First-principles data

scalar-relativistic CCSD(T) predicts that a single gas-phase pair of neutral O and Xe atoms (lowest state found, head-on (180° c.m. scattering), c.m. energies) (remark: not checked against measurements) has a minimum internuclear distance at a collision energy of 1000 eV of 0.4765 angstrom and a minimum internuclear distance at a collision energy of 3000 eV of 0.3094 angstrom.
scalar-relativistic PBE0 predicts that an isolated pair of neutral Ar and Sr atoms (lowest electronic state found, head-on collision, by centre-of-mass energy) (remark: not checked against measurements) has a minimum internuclear distance at a collision energy of 1 eV of 2.487 angstrom, a minimum internuclear distance at a collision energy of 3 eV of 2.134 angstrom, a minimum internuclear distance at a collision energy of 10 eV of 1.778 angstrom, a minimum internuclear distance at a collision energy of 30 eV of 1.447 angstrom, a minimum internuclear distance at a collision energy of 100 eV of 1.091 angstrom and a minimum internuclear distance at a collision energy of 300 eV of 0.808 angstrom.
scalar-relativistic PBE0 predicts that an isolated pair of neutral Se atoms (lowest electronic state found, head-on collision, by centre-of-mass energy) (remark: not checked against measurements) has a minimum internuclear distance at a collision energy of 1 eV of 1.714 angstrom, a minimum internuclear distance at a collision energy of 3 eV of 1.657 angstrom, a minimum internuclear distance at a collision energy of 10 eV of 1.524 angstrom, a minimum internuclear distance at a collision energy of 30 eV of 1.332 angstrom, a minimum internuclear distance at a collision energy of 100 eV of 1.066 angstrom and a minimum internuclear distance at a collision energy of 300 eV of 0.823 angstrom.
scalar-relativistic MP2 predicts that an isolated pair of neutral K and Te atoms (lowest electronic state found, head-on collision, by centre-of-mass energy) (remark: not checked against measurements) has a minimum internuclear distance at a collision energy of 1000 eV of 0.604 angstrom and a minimum internuclear distance at a collision energy of 3000 eV of 0.4093 angstrom.
scalar-relativistic CCSD(T) predicts that a single gas-phase pair of neutral H and Ti atoms (lowest state found, head-on (180° c.m. scattering), c.m. energies) (remark: not checked against measurements) has a minimum internuclear distance at a collision energy of 1000 eV of 0.1412 angstrom and a minimum internuclear distance at a collision energy of 3000 eV of 0.0678 angstrom.
scalar-relativistic Hartree-Fock predicts that a single gas-phase pair of neutral Xe and Pt atoms (lowest state found, head-on (180° c.m. scattering), c.m. energies) (remark: not checked against measurements) has a minimum internuclear distance at a collision energy of 300 eV of 1.037 angstrom, a minimum internuclear distance at a collision energy of 1000 eV of 0.775 angstrom and a minimum internuclear distance at a collision energy of 3000 eV of 0.569 angstrom.
scalar-relativistic MP2 predicts that a single gas-phase pair of neutral F and Ca atoms (lowest state found, head-on (180° c.m. scattering), c.m. energies) (remark: not checked against measurements) has a minimum internuclear distance at a collision energy of 1 eV of 1.389 angstrom, a minimum internuclear distance at a collision energy of 3 eV of 1.338 angstrom, a minimum internuclear distance at a collision energy of 10 eV of 1.210 angstrom, a minimum internuclear distance at a collision energy of 30 eV of 1.007 angstrom, a minimum internuclear distance at a collision energy of 100 eV of 0.766 angstrom and a minimum internuclear distance at a collision energy of 300 eV of 0.575 angstrom.
scalar-relativistic r2SCAN gives a single gas-phase pair of neutral S and Os atoms (lowest state found, head-on (180° c.m. scattering), c.m. energies) (remark: not checked against measurements) a minimum internuclear distance at a collision energy of 300 eV of 0.820 angstrom, a minimum internuclear distance at a collision energy of 1000 eV of 0.586 angstrom and a minimum internuclear distance at a collision energy of 3000 eV of 0.4138 angstrom.
scalar-relativistic Hartree-Fock gives a single gas-phase pair of neutral K and Co atoms (lowest state found, head-on (180° c.m. scattering), c.m. energies) (remark: not checked against measurements) a minimum internuclear distance at a collision energy of 3 eV of 2.230 angstrom, a minimum internuclear distance at a collision energy of 10 eV of 1.581 angstrom, a minimum internuclear distance at a collision energy of 30 eV of 1.235 angstrom, a minimum internuclear distance at a collision energy of 100 eV of 0.916 angstrom, a minimum internuclear distance at a collision energy of 300 eV of 0.696 angstrom and a minimum internuclear distance at a collision energy of 1000 eV of 0.4978 angstrom.
scalar-relativistic LDA predicts that a single gas-phase pair of neutral F and Sr atoms (lowest state found, head-on (180° c.m. scattering), c.m. energies) (remark: not checked against measurements) has a minimum internuclear distance at a collision energy of 1 eV of 1.439 angstrom, a minimum internuclear distance at a collision energy of 3 eV of 1.392 angstrom, a minimum internuclear distance at a collision energy of 10 eV of 1.272 angstrom, a minimum internuclear distance at a collision energy of 30 eV of 1.088 angstrom, a minimum internuclear distance at a collision energy of 100 eV of 0.860 angstrom and a minimum internuclear distance at a collision energy of 300 eV of 0.659 angstrom.
scalar-relativistic Hartree-Fock predicts that a single gas-phase pair of neutral K and Br atoms (lowest state found, head-on (180° c.m. scattering), c.m. energies) (remark: not checked against measurements) has a minimum internuclear distance at a collision energy of 1 eV of 2.078 angstrom, a minimum internuclear distance at a collision energy of 3 eV of 1.969 angstrom, a minimum internuclear distance at a collision energy of 10 eV of 1.740 angstrom, a minimum internuclear distance at a collision energy of 30 eV of 1.421 angstrom, a minimum internuclear distance at a collision energy of 100 eV of 1.074 angstrom and a minimum internuclear distance at a collision energy of 300 eV of 0.793 angstrom.
scalar-relativistic CCSD(T) predicts that a single gas-phase pair of neutral Sr and W atoms (lowest state found, head-on (180° c.m. scattering), c.m. energies) (remark: not checked against measurements; lacks spin-orbit coupling, which matters here) has a minimum internuclear distance at a collision energy of 10 eV of 1.714 angstrom, a minimum internuclear distance at a collision energy of 30 eV of 1.469 angstrom and a minimum internuclear distance at a collision energy of 100 eV of 1.185 angstrom.
scalar-relativistic Hartree-Fock gives a single gas-phase pair of neutral I and Bi atoms (lowest state found, head-on (180° c.m. scattering), c.m. energies) (remark: not checked against measurements) a minimum internuclear distance at a collision energy of 300 eV of 1.068 angstrom, a minimum internuclear distance at a collision energy of 1000 eV of 0.798 angstrom and a minimum internuclear distance at a collision energy of 3000 eV of 0.582 angstrom.
scalar-relativistic LDA predicts that an isolated pair of neutral I and Ba atoms (lowest electronic state found, head-on collision, by centre-of-mass energy) (remark: not checked against measurements) has a minimum internuclear distance at a collision energy of 1000 eV of 0.749 angstrom and a minimum internuclear distance at a collision energy of 3000 eV of 0.537 angstrom.
scalar-relativistic r2SCAN gives an isolated pair of neutral Al and Ar atoms (lowest electronic state found, head-on collision, by centre-of-mass energy) (remark: not checked against measurements) a minimum internuclear distance at a collision energy of 1000 eV of 0.420 angstrom and a minimum internuclear distance at a collision energy of 3000 eV of 0.2545 angstrom.
scalar-relativistic CCSD(T) predicts that a single gas-phase pair of neutral Al and Ta atoms (lowest state found, head-on (180° c.m. scattering), c.m. energies) (remark: not checked against measurements; lacks spin-orbit coupling, which matters here) has a minimum internuclear distance at a collision energy of 10 eV of 1.575 angstrom, a minimum internuclear distance at a collision energy of 30 eV of 1.313 angstrom and a minimum internuclear distance at a collision energy of 100 eV of 1.032 angstrom.